Calculated properties

compound  symmetry  case  observed  theory  remark  calculated lowest direct band-gap energy E_dir [eV]
ordered Mg₀.₂Cd₀.₈Se  I4̄  (100) facet, 9.6 Å film  -  r²SCAN  -  1.238
HgO₃Zn₂  Fdd2  (010) facet, 10.2 Å film  -  HSE  -  1.780
AgLiMoO₄  I4̄  (100) facet, 5.0 Å film  -  HSEsol  -  4.648
In4PAs3  Pmn21  (100) surface, 6.4 Å film  -  HISS  -  1.246
Pt₃S₅Te  Cm  -  -  HSE06+D3(BJ)  doubtful  0.341
ordered GaP₀.₈As₀.₂  I4̄m2  (100) facet, 5.8 Å film  GaP0.8As0.2 (alloy, F-43m): smallest direct gap 2.44 eV (polycrystal, 1e+17 carriers per cm³, 300 K, electroreflectance)  HSE  -  1.390
In₃NP₂  Imm2  (010) facet, 11.9 Å film  -  HSE  -  0.706
ordered Cd₀.₅Hg₀.₅Se  Cm  (010) facet, 8.7 Å film  -  HISS  -  1.952